Calculated properties

With ωB97M-V/SMD//B3LYP-D4, we obtain for the first intermediate in the aqueous cleavage of the Ge-Ge bond of Ge(OH)3-GeH3 (a cluster model of germanium) by HF with H3O⁺ (3 further explicit waters, etchant at 1 mol/L, its parts already together, associative path; at this point: adduct) a Wiberg bond order between the central Ge and the leaving Ge of 0.91, a net atomic charge of the germanium centre from intrinsic atomic orbitals of 1.36 e, an IAO-derived partial atomic charge on the Ge being displaced of 0.34 e and a Wiberg bond order of the new Ge–F bond of 0.55.

Calculations on the second transition state in the aqueous oxidation of the Ge-Ge bond of Ge(GeH3)(OH)F-GeH3 (a cluster model of germanium) by H2O2 (3 further explicit waters, etchant at 1 mol/L, multistep oxidation; at this point: Ge-O forms, Ge-Ge breaks and O-O breaks) with ωB97M-V/SMD//B3LYP-D4 yield a Wiberg bond order between the central Ge and the leaving Ge of 0.71, a net atomic charge of the germanium centre from intrinsic atomic orbitals of 1.03 e and an IAO-derived partial atomic charge on the Ge being displaced of 0.31 e.

Calculations on the third transition state in the aqueous oxidation of the Ge-Ge bond of GeH(GeH3)(OH)-GeH3 (a cluster model of germanium) by H2O2 with HCl (3 further explicit waters, etchant at 1 mol/L, its parts already together, multistep oxidation; at this point: 2 Ge-O bonds form, Ge-Ge breaks, O-O breaks and H transfer) with ωB97M-V/SMD//B3LYP-D4 yield a Wiberg bond order between the central Ge and the leaving Ge of 0.75, a net atomic charge of the germanium centre from intrinsic atomic orbitals of 0.63 e, an IAO-derived partial atomic charge on the Ge being displaced of 0.33 e and a Wiberg bond order of the Ge–O bond being formed of 0.06.